DFT results

According to LAK, Ni2La3B2N3 [I4/mmm] (r2SCAN structure) has a (ρ₀λ)_a, constant mean free path of 11.5 ×10⁻¹⁶ Ω m², a (ρ₀λ)_c, constant mean free path of 36.8 ×10⁻¹⁶ Ω m² and a ρλ product (constant mean free path, from the direction-averaged conductivity) of 15.0 ×10⁻¹⁶ Ω m². According to LAK, Sn3Sc5 [P63/mcm] (r2SCAN structure) has a (ρ₀λ)_a, constant mean free path of 35.7 ×10⁻¹⁶ Ω m², a (ρ₀λ)_c, constant mean free path of 33.5 ×10⁻¹⁶ Ω m² and a ρλ product (constant mean free path, from the direction-averaged conductivity) of 34.9 ×10⁻¹⁶ Ω m². According to r²SCAN+SOC, Cu3Au-type Cu3Pt (r2SCAN structure) has a ρ₀ × λ, isotropic constant electron mean free path of 8.90 ×10⁻¹⁶ Ω m². At the RPBE level, L10 CdPt (remark: not checked against measurements) shows a (ρ₀λ)_a, constant mean free path of 13.3 ×10⁻¹⁶ Ω m², a (ρ₀λ)_c, constant mean free path of 9.68 ×10⁻¹⁶ Ω m² and a product of bulk resistivity and electron mean free path, averaged over current directions, with constant mean free path of 11.8 ×10⁻¹⁶ Ω m². At the HSE level, GaMgLa [P-62m] (r2SCAN structure) (remark: its Fermi surface is small, so slight doping could change this greatly) shows a (ρ₀λ)_a, constant mean free path of 280 ×10⁻¹⁶ Ω m², a (ρ₀λ)_c, constant mean free path of 111 ×10⁻¹⁶ Ω m² and a ρλ product (constant mean free path, from the direction-averaged conductivity) of 186 ×10⁻¹⁶ Ω m². At the r²SCAN+SOC level, MoHfSi [Pnma] (r2SCAN structure, axes b < a < c) shows a (ρ₀λ)_a, constant mean free path of 21.8 ×10⁻¹⁶ Ω m², a resistivity–mean free path product for transport along b, constant-λ approximation of 25.6 ×10⁻¹⁶ Ω m², a (ρ₀λ)_c, constant mean free path of 23.6 ×10⁻¹⁶ Ω m² and a ρλ product (constant mean free path, from the direction-averaged conductivity) of 23.6 ×10⁻¹⁶ Ω m². At the GGA-PBEsol level, γ′-AlCu3 (r2SCAN structure, axes a < c < b) shows a (ρ₀λ)_a, constant mean free path of 6.80 ×10⁻¹⁶ Ω m², a resistivity–mean free path product for transport along b, constant-λ approximation of 8.39 ×10⁻¹⁶ Ω m², a (ρ₀λ)_c, constant mean free path of 7.78 ×10⁻¹⁶ Ω m² and a ρλ product (constant mean free path, from the direction-averaged conductivity) of 7.60 ×10⁻¹⁶ Ω m². According to r²SCAN+SOC, K3Au5Tl [Imma] (r2SCAN structure, axes a < c < b) has a (ρ₀λ)_a, constant mean free path of 31.3 ×10⁻¹⁶ Ω m², a resistivity–mean free path product for transport along b, constant-λ approximation of 57.2 ×10⁻¹⁶ Ω m², a (ρ₀λ)_c, constant mean free path of 49.8 ×10⁻¹⁶ Ω m² and a ρλ product (constant mean free path, from the direction-averaged conductivity) of 43.1 ×10⁻¹⁶ Ω m². At the HSE level, rock-salt YBi [Fm-3m] (r2SCAN structure) (remark: without dispersion, so weakly bound layers or chains may lie too far apart) shows a ρ₀ × λ, isotropic constant electron mean free path of 86.9 ×10⁻¹⁶ Ω m². According to LAK, cubic Laves phase Mo2Zr (r2SCAN structure) has a ρ₀ × λ, isotropic constant electron mean free path of 12.3 ×10⁻¹⁶ Ω m². At the GGA-PBEsol level, Mg4BaGe3 [P4/mmm] (r2SCAN structure) shows a (ρ₀λ)_a, constant mean free path of 59.5 ×10⁻¹⁶ Ω m², a (ρ₀λ)_c, constant mean free path of 99.4 ×10⁻¹⁶ Ω m² and a ρλ product (constant mean free path, from the direction-averaged conductivity) of 68.7 ×10⁻¹⁶ Ω m². At the HSE level, K4Au7Ge2 [R-3m] (r2SCAN structure) shows a (ρ₀λ)_a, constant mean free path of 62.7 ×10⁻¹⁶ Ω m², a (ρ₀λ)_c, constant mean free path of 29.9 ×10⁻¹⁶ Ω m² and a ρλ product (constant mean free path, from the direction-averaged conductivity) of 45.9 ×10⁻¹⁶ Ω m². According to HSE, Os2La [P63/mmc] (r2SCAN structure) has a (ρ₀λ)_a, constant mean free path of 12.5 ×10⁻¹⁶ Ω m², a (ρ₀λ)_c, constant mean free path of 17.2 ×10⁻¹⁶ Ω m² and a ρλ product (constant mean free path, from the direction-averaged conductivity) of 13.8 ×10⁻¹⁶ Ω m². According to r²SCAN, AlNbRu2 [Fm-3m] (r2SCAN structure) (remark: its Fermi surface is small, so slight doping could change this greatly; it has a gap, or nearly one, in some functional, so may be no metal) has a ρ₀ × λ, isotropic constant electron mean free path of 223 ×10⁻¹⁶ Ω m². According to LAK, InLa2Si2 [Pbam] (r2SCAN structure, axes c < a < b) has a (ρ₀λ)_a, constant mean free path of 65.4 ×10⁻¹⁶ Ω m², a resistivity–mean free path product for transport along b, constant-λ approximation of 46.7 ×10⁻¹⁶ Ω m², a (ρ₀λ)_c, constant mean free path of 18.0 ×10⁻¹⁶ Ω m² and a ρλ product (constant mean free path, from the direction-averaged conductivity) of 32.5 ×10⁻¹⁶ Ω m². According to r²SCAN, Cu4Zr3Si6 [I4/mmm] (r2SCAN structure) has a (ρ₀λ)_a, constant mean free path of 19.0 ×10⁻¹⁶ Ω m², a (ρ₀λ)_c, constant mean free path of 52.2 ×10⁻¹⁶ Ω m² and a ρλ product (constant mean free path, from the direction-averaged conductivity) of 24.1 ×10⁻¹⁶ Ω m². According to HSE, Ir3La [R-3m] (r2SCAN structure) has a (ρ₀λ)_a, constant mean free path of 17.3 ×10⁻¹⁶ Ω m², a (ρ₀λ)_c, constant mean free path of 18.6 ×10⁻¹⁶ Ω m² and a ρλ product (constant mean free path, from the direction-averaged conductivity) of 17.7 ×10⁻¹⁶ Ω m². According to r²SCAN+SOC, NiZrSb [Pnma] (r2SCAN structure, axes b < a < c) has a (ρ₀λ)_a, constant mean free path of 15.6 ×10⁻¹⁶ Ω m², a resistivity–mean free path product for transport along b, constant-λ approximation of 24.3 ×10⁻¹⁶ Ω m², a (ρ₀λ)_c, constant mean free path of 29.7 ×10⁻¹⁶ Ω m² and a ρλ product (constant mean free path, from the direction-averaged conductivity) of 21.6 ×10⁻¹⁶ Ω m². According to r²SCAN, Ni2SrGe [P63/mmc] (remark: not checked against measurements) has a (ρ₀λ)_a, constant mean free path of 7.45 ×10⁻¹⁶ Ω m², a (ρ₀λ)_c, constant mean free path of 94.0 ×10⁻¹⁶ Ω m² and a product of bulk resistivity and electron mean free path, averaged over current directions, with constant mean free path of 10.8 ×10⁻¹⁶ Ω m². According to r²SCAN+SOC, MnP-type zirconium monotelluride (r2SCAN structure, axes b < c < a) has a (ρ₀λ)_a, constant mean free path of 41.9 ×10⁻¹⁶ Ω m², a resistivity–mean free path product for transport along b, constant-λ approximation of 33.9 ×10⁻¹⁶ Ω m², a (ρ₀λ)_c, constant mean free path of 58.7 ×10⁻¹⁶ Ω m² and a ρλ product (constant mean free path, from the direction-averaged conductivity) of 42.6 ×10⁻¹⁶ Ω m². According to r²SCAN, Zn5La [P6/mmm] (r2SCAN structure) has a (ρ₀λ)_a, constant mean free path of 19.9 ×10⁻¹⁶ Ω m², a (ρ₀λ)_c, constant mean free path of 13.4 ×10⁻¹⁶ Ω m² and a ρλ product (constant mean free path, from the direction-averaged conductivity) of 17.1 ×10⁻¹⁶ Ω m². According to LAK, Ru7B3 [P63mc] (r2SCAN structure) has a (ρ₀λ)_a, constant mean free path of 17.6 ×10⁻¹⁶ Ω m², a (ρ₀λ)_c, constant mean free path of 11.9 ×10⁻¹⁶ Ω m² and a ρλ product (constant mean free path, from the direction-averaged conductivity) of 15.2 ×10⁻¹⁶ Ω m². According to HSE, α-moly disilicide [I4/mmm] (r2SCAN structure) has a (ρ₀λ)_a, constant mean free path of 76.1 ×10⁻¹⁶ Ω m², a (ρ₀λ)_c, constant mean free path of 66.9 ×10⁻¹⁶ Ω m² and a ρλ product (constant mean free path, from the direction-averaged conductivity) of 72.7 ×10⁻¹⁶ Ω m². At the GGA-PBEsol level, PdBaSb2 [Cmcm] (r2SCAN structure, axes a < c < b) (remark: without dispersion, so weakly bound layers or chains may lie too far apart) shows a (ρ₀λ)_a, constant mean free path of 26.3 ×10⁻¹⁶ Ω m², a resistivity–mean free path product for transport along b, constant-λ approximation of 64.6 ×10⁻¹⁶ Ω m², a (ρ₀λ)_c, constant mean free path of 19.6 ×10⁻¹⁶ Ω m² and a ρλ product (constant mean free path, from the direction-averaged conductivity) of 28.7 ×10⁻¹⁶ Ω m². At the r²SCAN+SOC level, TaInSe2 [P-6m2] (r2SCAN structure) (remark: the lattice has imaginary phonons at 295 K in one or more functionals) shows a (ρ₀λ)_a, constant mean free path of 19.0 ×10⁻¹⁶ Ω m², a (ρ₀λ)_c, constant mean free path of 35.9 ×10⁻¹⁶ Ω m² and a ρλ product (constant mean free path, from the direction-averaged conductivity) of 22.6 ×10⁻¹⁶ Ω m². According to HSE, Ni2LiSi [Fm-3m] (remark: not checked against measurements; this method has a lower state, which isn't used) has a ρ₀ × λ, isotropic constant electron mean free path of 6.34 ×10⁻¹⁶ Ω m². According to HSE, Ru2MgSc3 [P4/mmm] (r2SCAN structure) has a (ρ₀λ)_a, constant mean free path of 13.0 ×10⁻¹⁶ Ω m², a (ρ₀λ)_c, constant mean free path of 11.5 ×10⁻¹⁶ Ω m² and a ρλ product (constant mean free path, from the direction-averaged conductivity) of 12.4 ×10⁻¹⁶ Ω m². At the GGA-PBEsol level, PbCdLi2 [F-43m] (r2SCAN structure) (remark: the lattice has imaginary phonons at 295 K in one or more functionals) shows a ρ₀ × λ, isotropic constant electron mean free path of 34.5 ×10⁻¹⁶ Ω m². At the r²SCAN+SOC level, L10 CuAu [P4/mmm] (r2SCAN structure) (remark: the lattice has imaginary phonons at 295 K in one or more functionals) shows a (ρ₀λ)_a, constant mean free path of 7.99 ×10⁻¹⁶ Ω m², a (ρ₀λ)_c, constant mean free path of 8.87 ×10⁻¹⁶ Ω m² and a ρλ product (constant mean free path, from the direction-averaged conductivity) of 8.26 ×10⁻¹⁶ Ω m². According to r²SCAN+SOC, Pb3CdZr5 [P63/mcm] (r2SCAN structure) has a (ρ₀λ)_a, constant mean free path of 50.0 ×10⁻¹⁶ Ω m², a (ρ₀λ)_c, constant mean free path of 11.9 ×10⁻¹⁶ Ω m² and a ρλ product (constant mean free path, from the direction-averaged conductivity) of 24.2 ×10⁻¹⁶ Ω m². According to HSE, In2NiCa [Cmcm] (r2SCAN structure, axes a < c < b) has a (ρ₀λ)_a, constant mean free path of 14.6 ×10⁻¹⁶ Ω m², a resistivity–mean free path product for transport along b, constant-λ approximation of 20.4 ×10⁻¹⁶ Ω m², a (ρ₀λ)_c, constant mean free path of 11.7 ×10⁻¹⁶ Ω m² and a ρλ product (constant mean free path, from the direction-averaged conductivity) of 14.8 ×10⁻¹⁶ Ω m². According to r²SCAN, InHfCu2 [Fm-3m] (remark: not checked against measurements) has a ρ₀ × λ, isotropic constant electron mean free path of 12.6 ×10⁻¹⁶ Ω m².